Calculated properties

| Crystal | System | Theory | Remark | Result |
|---|---|---|---|---|
| amorphous InGaZnO_x (In/Ga/Zn molar ratio 3/1/1) | O atom (bonded to 2 In and 2 Zn; to 1 In and 2 Zn without the defect; 3.28 Å from the defect) at an O vacancy (charge +2; the missing O was bonded to 4 In; nearest metals In at 2.3 Å, In at 2.4 Å, In at 2.5 Å, In at 2.6 Å and In at 3.6 Å) | r²SCAN | such values missed their lab check; a learned potential made the glass; the sign means little, as η is near 1 | ¹⁷O quadrupolar coupling constant C_Q 2.94 MHz; η (EFG) 0.94 |
| scission of surface-bound Al(C₂H₅)₂ into surface-bound Al(C₂H₅) and C₂H₅ on the Al termination of θ-CuAl₂(001) | - | r2SCAN+rVV10//rev-vdW-DF2 | this method puts whole depositions too far uphill | reaction energy for separately adsorbed reactants and products -0.10 eV |